Computed values

We ran PBEsol ΔSCF on r²SCAN geometries on nitrogen replacing oxygen adjacent to lithium replacing gallium in beta-gallium oxide (charge +3, on the O site with 3 Ga at 1.84 to 1.94 Å and the Ga site with 4 O at 1.84 to 1.87 Å, atom: Li with 4 O at 1.73 to 1.96 Å, 2 Ga at 2.35 to 2.57 Å and 1 N at 2.36 Å, part of the defect) (remark: such values missed their lab check, which had only other elements) and found that its core-level Li 1s binding-energy shift (relative to Li on Ga's site at charge -2) is 2.39 eV.
When Li on Ga's site next to Si on Ga's site in wurtzite GaN in P63mc (charge -1, atom: Li with 4 N at 2.01 to 2.13 Å, part of the defect) is calculated with HSE06 ΔSCF on r²SCAN geometries (remark: such values missed their lab check, which had only other elements), the core-level Li 1s binding-energy shift (relative to Li on Ga's site at charge -2) is 0.64 eV.